DFT results

F-adsorbed Ru(10-10) (θ = 26.2 F/nm², initially adsorbate-free surface), removal of one surface atom as RuF5(g), 0.92 nm² cell; RPBE//r²SCAN+rVV10 (remark: not checked against measurements; a rebuilt layer, which a real surface needn't reach; an upper bound; its electronic state is in doubt); ΔE_removal at the most favorable site found, with any ligands drawn from the surface: 0.54 eV
initially bare diamond(100), with symmetric dimers (2×1), after adsorbing 15.8 HF per nm², removal of one surface atom as CF(g), 1.01 nm² cell; r²SCAN+rVV10 (remark: not checked against measurements; an upper bound; r2SCAN+rVV10's magnetism here may be an artefact); ΔE_removal at the most favorable site found, with any ligands drawn from the surface: 9.09 eV
initially bare Au(111), after adsorbing 6.9 F per nm², removal of one surface atom as AuF3(g), 0.87 nm² cell; rev-vdW-DF2//r²SCAN+rVV10 (remark: not checked against measurements; a rebuilt layer, which a real surface needn't reach; an upper bound); ΔE_removal at the most favorable site found, with any ligands drawn from the surface: 2.94 eV
fluorinated monoclinic HfO2(-111) (restructured, F-bearing) after a surface uptake of 6.1 HF nm⁻², removal of one surface atom as HfF4(g), 1.31 nm² cell; r²SCAN+rVV10 (remark: not checked against measurements; a rebuilt layer, which a real surface needn't reach; an upper bound); ΔE_removal at the most favorable site found, with any ligands drawn from the surface: 2.58 eV
H-terminated Ge(110) (one H per top Ge atom) with 0.7 H per nm² replaced by Cl, removal of one surface atom as GeCl(g), 1.36 nm² cell; HSE06//r²SCAN+rVV10 (remark: not checked against measurements; an upper bound); ΔE_removal at the most favorable site found, with any ligands drawn from the surface: 4.36 eV
initially clean α-Al2O3(1-102) surface after adsorption of 6.6 HF molecules per nm², removal of one surface atom as H2O(g), 1.22 nm² cell; HSE06//r²SCAN+rVV10 (remark: not checked against measurements; an upper bound); ΔE_removal at the most favorable site found, with any ligands drawn from the surface: 2.51 eV
β-Si3N4(0001) with 6.0 NH2 and 6.0 NH per nm², after adsorbing 5.3 HCl per nm², removal of one surface atom as SiCl4(g), 1.50 nm² cell; HSE06//r²SCAN+rVV10 (remark: not checked against measurements; an upper bound); ΔE_removal at the most favorable site found, with any ligands drawn from the surface: 6.06 eV
H-terminated 4H-SiC(0001) (one H per top Si) with 6.1 H per nm² replaced by I, removal of one surface atom as SiI4(g), 0.98 nm² cell; r²SCAN+rVV10 (remark: not checked against measurements; an upper bound; on the hexagonally stacked one of this polytype's two terraces); ΔE_removal at the most favorable site found, with any ligands drawn from the surface: 7.44 eV